Formula & Space group & Theory & Result \\
\hline
cubic Laves phase ZrZn$_{2}$ & - & HSEsol & spin magnetic moment μ$_{S}$ on the zirconium atom 0.66 μB \\
Zr$_{2}$Co intermetallic & I4/mcm, no. 140 & BEEF-vdW & spin magnetic moment μ$_{S}$ on the zirconium atom 0.00 μB; spin magnetic moment μ$_{S}$ on the cobalt atom 0.00 μB \\